First-principles data

Within r2SCAN, a (110)-oriented surface of RhSn₂ (I4/mcm, tetragonal) (outermost layer a half layer of Sn, subsurface Sn) is found to have a directionally averaged tensile surface stress of 1.8 N/m.
Within r²SCAN+rVV10 with HSE06 band edges, In on Cd's site in Cd2TeSe (P-4m2) (in the growth that favours it most) is found to have a formation energy with the Fermi level at midgap of -0.23 eV.
A S substitutional on O in As₂O₅ (P2₁2₁2₁, orthorhombic) (site 4a at 0.21 0.22 0.25, in equilibrium with the phases into which the crystal would decompose) was studied in r²SCAN with HSE06 band edges, where its energy of formation for net charge +1 with the electron chemical potential at the VBM equals 2.52 eV and its energy of formation for net charge 0 with the electron chemical potential at the VBM equals 3.84 eV.
Within r²SCAN with HSE06 band edges, an O interstitial in cubic Sc₂O₃ is found to have a N_unpaired (q = +2) of 0.00, a N_unpaired (q = +1) of 1, a N_unpaired (q = 0) of 0.00 and a N_unpaired (q = -2) of 0.00.